Q: What does rev-vdW-DF2 give for the reaction H2O2* → 2 OH* on Ir(111) precovered with 7.8 CO per nm² (1.03 nm² cell) (remark: the layer rearranges into a higher form than its reference, and a lower one may exist)?
A: The O–O distance at the transition state (breaking bond) is 1.54 Å, the magnitude of the TS imaginary frequency with the slab atoms held fixed is 268 cm⁻¹, the net Bader charge of the adsorbate at the transition state is 0.03 e and the ΔE<sub>ZPE</sub>‡ for the forward reaction is -0.05 eV.